Compound	Symmetry	Theory	Enthalpy of mixing ΔH_mix from the R3m end members CsScS2 and CsLaS2 [meV/atom]
Cs3LaSc2S6	Cm	WC	18.77